Calculated properties

Calculations on the reaction HBpin → C6H12BO2* + H* (by C-H scission; HBpin = pinacolborane) on bare W(110) (1.13 nm² cell) with r2SCAN+rVV10 yield a C–H separation at the saddle point for the bond that breaks of 1.45 Å and a lower bound on the saddle-point imaginary frequency of 1124 cm-1.
Calculations on the reaction tBuCOOH → C5H9O2* + H* (by C-H scission; tBuCOOH = pivalic acid) on clean (0001) surface of ruthenium (lateral cell area: 1.01 nm²) with r2SCAN+rVV10 yield a C–H separation at the saddle point for the bond that breaks of 1.55 Å and a lower bound on the saddle-point imaginary frequency of 1010 cm-1.